detailed balance with unit sticking on rev-vdW-DF2 run on cyclo[CH₂CH₂CH₂CH₂CHCH] adsorbed on RuSi(110) (CsCl structure) with mixed Ru/Si termination (remark: this method missed its lab check on binding energies) finished: log10(k_d/s⁻¹) for desorption at 200 °C = 7.9, log10(k_d/s⁻¹) for desorption at 300 °C = 9.4, log10(k_d/s⁻¹) for desorption at 400 °C = 10.5
LDA run on HfO₂ (polar orthorhombic Pca2₁) doped with Er on 6.25% of the cation sublattice and charge-balanced by vacancies on 1.56% of O sites, (111) film at -2% biaxial strain, one quasi-random Hf30Er2O63 cell, single domain, axis 1 the long one and 3 along the polarization as counted from fluorite (remark: not checked against measurements) finished: stiffness coefficient C44 = 91 GPa, stiffness coefficient C55 = 96 GPa, stiffness coefficient C66 = 135 GPa
r2SCAN run on single layer of SnS-type GeS, at -4% biaxial strain, relaxed from a polar start (remark: not checked against measurements) finished: VB edge position relative to E_vac on the upper side = -5.230 eV, E_CBM − E_vac (top side) = -3.568 eV
optB88-vdW//r²SCAN+rVV10 run on α-cristobalite SiO2(101) with 4.9 single silanols per nm², reaction O-H* + MoOCl4 → O-MoOCl3* + HCl, 1.63 nm² cell (remark: r2SCAN+rVV10 missed its lab check on barriers; a lower path may exist) finished: reaction barrier from the adsorbed state = 0.77 eV, transition-state energy referenced to the reactants at infinite separation = -0.21 eV
TASK run on Ga vacancy with added H near the interface of amorphous Al₂O₃ on amorphous InGaZnO₄, 2.2 Å into the amorphous InGaZnO4 from interface 1 (remark: one site in one model; a metastable level in HSE06; the passivant doesn't stay bonded at the defect; includes a wider rearrangement of the stack; its depth differs with its charge; the same calculation in HSE06 missed its lab check) finished: trap energy E_T − E_V for the +2/+1 transition, with respect to the a-InGaZnO₄ valence band = 1.20 eV
r²SCAN+rVV10//rev-vdW-DF2 run on sublimation 1/2 Zn2(C10H24N3O)2(Et)2(s) → ZnC12H29N3O(g) (C10H24N3O has SMILES CN(C)CC([O-])(CN(C)C)CN(C)C), molecular crystal, space group P-1, 1 formula unit per primitive cell (remark: the same calculation in rev-vdW-DF2 missed its lab check on differences between like compounds) finished: ΔE_sub (static, no vibrations) = 148.1 kJ mol⁻¹, heat of sublimation at 298 K = 143.9 kJ mol⁻¹
PBEsol run on a 6-atom Ir cluster on bare monoclinic HfO2(-111), unreacted with the surface (remark: the same calculation in r2SCAN+rVV10 missed its lab check; rests on an intact structure that is metastable against reacting with the surface) finished: energy of the heaped or upright form less the flat-lying form = 0.03 eV
transition-state theory on rev-vdW-DF2//r²SCAN+rVV10 run on hydroxylated monoclinic ZrO2(-111), with 4.5 bridging OH per nm², HfCl4 adsorbed on a full inhibitor layer of acetylacetone (enol) (bound by Hacac + OH* → C5H7O2* + H2O; 3.0 per nm²), less one molecule per cell,, 1.33 nm² cell, gas at 10 Pa (remark: not checked against measurements; the reference layer relaxed to a lower form; with estimated vibrations) finished: log10 of the fractional coverage of physisorbed or chemisorbed intact molecules in equilibrium with the gas at 250 °C, not counting reactions = 0.0
r2SCAN run on amorphous In-Ga-Zn-O (In:Ga:Zn = 1:1:2), O atom (bonded to 2 Ga and 2 Zn at 1.86 to 2.18 Å), defect-free, quenched sample 3 (remark: such values missed their lab check; a learned potential made the glass) finished: ¹⁷O quadrupole coupling constant (C_Q) = -2.75 MHz, quadrupolar asymmetry = 0.75
r²SCAN+rVV10 run on bare Pt(111), HfCl4 adsorbed on a full inhibitor layer of 3-hexyne (bound by hexyne → C6H9* + ½ H2; 3.0 per nm²), less one molecule per cell,, 1.67 nm² cell (remark: not checked against measurements) finished: adsorption energy of the intact molecule, negative when bound = -1.52 eV
scalar-relativistic ωB97M-V run on system of two uncharged W atoms in free space, lowest electronic state found, head-on collision, by centre-of-mass energy (remark: not checked against measurements; lacks spin-orbit coupling, which matters here) finished: distance of closest approach r_0 at E = 1 eV = 1.714 Å, distance of closest approach r_0 at E = 3 eV = 1.660 Å, distance of closest approach r_0 at E = 10 eV = 1.547 Å, distance of closest approach r_0 at E = 30 eV = 1.394 Å, distance of closest approach r_0 at E = 100 eV = 1.184 Å
r²SCAN ΔSCF on r²SCAN+rVV10 geometries run on pristine (0001) facet of α-phase Al₂O₃, surface Al atom (bonded to 3 O, and to Cl of the adsorbate; 0.6 Å above the adsorbate-free surface's top heavy atom) beside reacted HCl (split into Cl (on Al) and H (on O)), coverage 0.73 per nm² (remark: its lab check passed, but had no case like this; its calibration, in a metal, may not carry over; other products may be lower) finished: Al 2p3/2 BE (vs. E_vac of the adsorbate-free surface, one-point calibration to experiment) = 78.70 eV
LAK on r²SCAN geometries run on amorphous InGaZnO₄ quenched at 3 K/ps, H atom (neighbours Zn at 1.66 Å (which has 4 O); nearest O at 2.10 and 2.19 Å) at interstitial H (charge 0; as H on metal; nearest metals Zn at 1.7 Å, Ga at 2.2 Å, Ga at 2.7 Å, In at 2.9 Å and Zn at 3.2 Å) (remark: a learned potential made the glass; this form is never the stable one in HSE06) finished: isotropic ¹H HFCC = 806 MHz, smallest-magnitude principal value of the ¹H hyperfine tensor = 803 MHz, ¹H A-tensor principal value (middle by absolute value) = 805 MHz, principal value of A(¹H) with the largest magnitude = 809 MHz
RPBE on r²SCAN geometries run on Na on Ti's site in amorphous TiSi, mean over sites (remark: not checked against measurements; a learned potential made the glass) finished: E_sub with μ_Na and μ_Ti set to the bulk elements = 2.32 eV
rev-vdW-DF2 with spin-orbit coupling run on a 5-layer stack of WS2 in AbA BaB AcA CbC BcB stacking, sites lettered from the bottom, anions in capitals (remark: not checked against measurements) finished: CB edge position (0.53 of the way from the zone centre to K) vs. top vacuum level = -4.462 eV, layer-resolved CBM weight (layer 1, numbered bottom to top) = 10 %, layer-resolved CBM weight (layer 2, numbered bottom to top) = 47 %, layer-resolved CBM weight (layer 3, numbered bottom to top) = 30 %, layer-resolved CBM weight (layer 4, numbered bottom to top) = 11 %, layer-resolved CBM weight (layer 5, numbered bottom to top) = 2 %
r²SCAN+rVV10//rev-vdW-DF2 run on V₃P (No. 86) (remark: not checked against measurements) finished: E_f (from solid V and black phosphorus) = -0.8 eV/atom